Simulation summary

When the nitrogen-on-oxygen substitutional defect in InGaZnO<sub>4</sub> (amorphous, low density, 5.53 g/cm³) (at an O site originally bonded to Ga at 1.81 Å, Ga at 1.90 Å, In at 2.14 Å) is calculated with DD-PBE0 (remark: a learned potential made the glass; not checked against measurements, and a related check on crystals missed; a single hole may be bound too weakly; one site in one model), the correlation energy U is 0.87 eV.